First-principles data

When Si0.5Ge0.5(100)-(2×1), with one Cl on each dimer atom is calculated with r2SCAN on r2SCAN+rVV10 geometries (remark: one random arrangement of the alloy), the out-of-plane ε_∞ in the middle of a thin slab is 12.5.

When Ge(100)-(2×1) with one SH and one H coadsorbed on each dimer in a non-alternating arrangement along the row is calculated with r2SCAN on r2SCAN+rVV10 geometries, the out-of-plane ε_∞ in the middle of a thin slab is 13.9.

We ran r²SCAN on a-In-Ga-Zn-O with an In:Ga:Zn atomic ratio of 1:1:4 (remark: a learned potential made the glass) and found that its high-frequency dielectric constant is 4.17 and its density is 5.70 g/cm³.

When a-In-Ga-Zn-O with an In:Ga:Zn atomic ratio of 3:2:1 is calculated with r²SCAN (remark: a learned potential made the glass), the high-frequency dielectric constant is 4.14 and the density is 6.15 g/cm³.

We ran r²SCAN on amorphous InGaZnO4 (cooled at 3 K/ps) (remark: a learned potential made the glass) and found that its high-frequency dielectric constant is 4.03 and its density is 5.88 g/cm³.

We ran r2SCAN on r2SCAN+rVV10 geometries on NH2/NH-terminated a-Si3N4 (4.3 NH2 nm⁻², 4.3 NH nm⁻²) (remark: one small patch, and a learned potential made the glass; the surface is metastable, as it has a lower form) and found that its out-of-plane ε_∞ in the middle of a thin slab is 4.1.

When bixbyite Y2O3(111) fluorinated to 3.1 bridge-bonded F atoms nm⁻² is calculated with r2SCAN on r2SCAN+rVV10 geometries, the out-of-plane ε_∞ in the middle of a thin slab is 3.9.

We ran DD-PBE0 on a-In-Sn-Zn-O with an In:Sn:Zn atomic ratio of 1:1:1 (remark: a learned potential made the glass; not checked against measurements) and found that its high-frequency dielectric constant is 3.91.